{"formula": "monoclinic hafnium dioxide", "sg": "P2_1/c", "case": "H at an interstitial site adjacent to substitutional Ta on the Hf site, net spin 0 μB at charge +2 and 1 μB at charge +1, in a metastable form at charge +1", "xc": "HSE06", "remark": "one charge is never the lowest (negative U); the pair isn't bound at some charges; the host also self-traps holes; such energies were too low in their lab check", "vertical emission energy if radiative (hole capture at charge +1) [eV]": 3.48, "vertical photoionization energy (hole release from charge +2) [eV]": 5.24}
{"formula": "diffusion of the pair of substitutional Co and a vacancy on Si sites along the (114)[1-10] symmetric tilt grain boundary in C11b WSi2", "xc": "RPBE", "remark": "not checked against measurements", "segregation energy from the same defect in bulk WSi2 (negative if bound) [eV]": -4.13}
{"formula": "clean GaAs(111)B-2×2", "case": "neutral O atom on As's site, 1.66 nm² cell", "xc": "rev-vdW-DF2//r²SCAN+rVV10", "remark": "r2SCAN+rVV10 missed its lab check; includes a rearrangement of the surface", "segregation energy from the fifth atomic layer to the top atomic layer (a threefold site) (negative if favourable) [eV]": -0.71, "segregation energy from the fifth atomic layer to the third atomic layer (negative if favourable) [eV]": -0.41}
{"formula": "outward diffusion of F at the Si/Ti-terminated Ti5Si3(0001) surface", "case": "the most weakly bound atom of an adsorbed layer of 4.2 F atoms/nm² (2 per cell), with the others left on the surface, from its most stable site up to 2.15 Å deep to that on the surface", "xc": "r²SCAN+rVV10 on rescaled rev-vdW-DF2 geometries", "remark": "not checked against measurements; the slab may have a lower magnetic state; run without spin, though it may be magnetic; the saddle leads to a state with another adatom moved", "overall barrier (without zero-point energy) [eV]": 1.06}
{"formula": "vacant As site close to the coherent, pseudomorphic Al0.25Ga0.75As/GaAs(001) interface", "case": "6.4 Å into the GaAs from interface 1, at a site bonded to 4 Ga", "xc": "HSE06", "remark": "one site in one model", "net spin moment (charge state +2) [μB]": 1, "shortest distance across the vacancy, Ga-Ga (charge state +2) [Å]": 4.23, "largest Hirshfeld spin of one atom, on Ga (charge state +2) [μB]": 0.21}
{"formula": "reaction ScCp3* → Sc(cyclo[CCHCHCHCH])Cp2* + H* on Sc/Si-terminated ScSi(010) (axes c < a < b)", "xc": "harmonic transition-state theory on rev-vdW-DF2", "remark": "this method missed its lab check on barriers; an adsorbate's ring lies on the surface, and has nearly left its metal", "log10 of the forward rate constant in s⁻¹ (200 °C)": 10.2, "log10 of the forward rate constant in s⁻¹ (300 °C)": 10.7, "log10 of the forward rate constant in s⁻¹ (400 °C)": 11.0, "log10 of the backward rate constant in s⁻¹ (300 °C, per site at unit coverages)": 2.9}
{"formula": "YCl2 + SiCl4 abstraction channel of the gas-phase YCl3 + SiCl3 reaction", "xc": "PW6B95-D3(BJ)//ωB97X-D3(BJ)", "remark": "the same calculation in ωB97M-V missed its lab check on activation energies; the saddle lies below the separated products", "activation enthalpy at 298 K (from separated reactants, doublet path) [kJ/mol]": -47.5}
{"formula": "p(2×2) buckled-dimer reconstruction of clean Si(100)", "case": "band of the torsion of CH3 bonded to N (mixed with the motion of the slab's own bonds; 3 modes per cell) at the reacting site after the step HfCp(NMe2)3 → Hf(C5H5)(NMe2)2* + NMe2*, 1.2 nm² cell", "xc": "PBEsol", "remark": "not checked against measurements; the product may have lower forms; less sure, as it couples to atoms that were held; rough, from few k-points", "infrared intensity (per cell, summed over both in-plane directions) [km/mol]": 69}